Calculated properties

crystal	space group	system	theory	remark	result
Si (silicon)	-	Co(Si) defect, charge 0, spin 1/2, about C3v symmetry, nucleus: Si with 1 Co at 2.31 Å and 3 Si at 2.35 Å, 2.31 Å from the atom with the most spin	HSE06	not fully relaxed; may be spin-contaminated	Voronoi spin population of the atom 0.072 electrons; s-orbital spin population in the atom's PAW sphere 0.005 electrons; site-projected net spin of p character (PAW sphere) 0.016 electrons; d-orbital spin population in the atom's PAW sphere -0.002 electrons
α-aluminum oxide	R-3c, No. 167	V(Al) defect, charge -2, spin 1/2, about C1 symmetry, nucleus: O with 4 Al at 1.84 to 1.98 Å, 2.62 Å from the atom with the most spin	HSE06	-	isotropic ¹⁷O HFCC -1.50 MHz; b(¹⁷O) in A∥ = a + 2b -3.79 MHz; ¹⁷O nuclear quadrupole coupling e²Qq/h 2.19 MHz; η 0.43; Voronoi spin population of the atom 0.018 electrons; site-projected net spin of p character (PAW sphere) 0.017 electrons
bare TiN(100)	-	reaction Hf(NMe2)4 → C8H23HfN4* + H* (by C-H scission, with the H going to the surface's N; Hf(NMe2)4 = tetrakis(dimethylamido)hafnium), 1.16 nm² cell	optB88-vdW//r2SCAN+rVV10	not checked against measurements	reaction energy before product desorption, relative to the separated reactants -1.60 eV
Si0.5Ge0.5(100)-(2×1) with the dangling bond of every dimer atom saturated by one H	-	Hf atom (in C9H24HfN3; bonded to 3 N, and to Si of the surface) of the adsorbed product of the step Si-H* + Hf(NEtMe)4 → Si-Hf(NEtMe)3* + HNEtMe, adsorbate coverage of 0.82 per nm²	r2SCAN ΔSCF on r2SCAN+rVV10 geometries	not checked against measurements; one random arrangement of the alloy; the product may have lower forms; less sure for a transition metal in a compound	Hf 4f7/2 core-level shift with respect to Hf bound to 4 N in gas-phase TEMAH -0.12 eV; initial-state part of the Hf 4f7/2 shift (relative to Hf bonded to 4 N in gaseous Hf(NEtMe)4) 1.23 eV; final-state (screening) part of the Hf 4f7/2 shift (relative to Hf bonded to 4 N in gaseous Hf(NEtMe)4) -1.35 eV
tetragonal (P42/nmc) Hf0.5Zr0.5O2 with Al on 12.5% of the cation sites and compensating vacancies on 3.12% of the O sites	-	stress-free, one quasi-random Hf14Zr14Al4O62 cell	r2SCAN+rVV10	the tetragonal cell is distorted, and is tetragonal only on average	effective number of nearest neighbors of Al 4.3; average first-shell bond length of Al 1.828 Å; effective number of nearest neighbors of Hf 6.5; average first-shell bond length of Hf 2.124 Å; effective number of nearest neighbors of Zr 6.8; average first-shell bond length of Zr 2.149 Å
amorphous WO3 with 4.1 OH/nm² (model of the native oxide on W)	-	reaction O-[C3H9Si]* + Hf(NMe2)4 → O-Hf(NMe2)3* + [C3H9Si]NMe2 (Hf(NMe2)4 = tetrakis(dimethylamido)hafnium) at a full inhibitor layer of (dimethylamino)trimethylsilane (bound by SiMe3(NMe2) + H* → SiC3H9* + C2H7N; 2.7 per nm²), cell footprint 1.46 nm², gas pressure set to 10 Pa	transition-state theory on r2SCAN+rVV10	not checked against measurements; a lower path may exist; a surface atom is drawn up, over an unknown barrier; an unconfirmed saddle; one patch of a glass that a learned potential made; with estimated vibrations	log10 of the net rate per site in s⁻¹ at 150 °C, ignoring competing reactions -28.8; log10 of the net rate per site in s⁻¹ at 250 °C, ignoring competing reactions -24.4; log10 of the net rate per site in s⁻¹ at 350 °C, ignoring competing reactions -21.4
aqueous conversion of [SbF3(H2O)2] (roughly square pyramidal, singlet) to [SbF3(H2O)] (seesaw, singlet)	-	H₂O(l) used to balance the equation	ωB97M-V/SMD//B3LYP-D4 with no outer waters	not checked against measurements	ΔG° at 25 °C -6.7 kJ mol⁻¹
helium–beryllium neutral-atom pair in isolation	-	lowest-lying state found, measured from the free-atom dissociation limit	scalar-relativistic Hartree-Fock	not checked against measurements	interaction potential at an internuclear distance of 1.2 Å 2.681 eV; interaction potential at an internuclear distance of 1.3 Å 2.295 eV; interaction potential at an internuclear distance of 1.4 Å 1.931 eV; interaction potential at an internuclear distance of 1.5 Å 1.635 eV; interaction potential at an internuclear distance of 1.6 Å 1.381 eV; interaction potential at an internuclear distance of 1.8 Å 0.962 eV